[r2SCAN+rVV10] ZnEt2 adsorbed on chlorinated monoclinic HfO2(-111), with 2.3 terminal Cl and 6.9 bridging Cl per nm², coverage 0.76 per nm², intact: minimum non-bonding separation of adsorbate Zn from surface Cl = 3.17 Å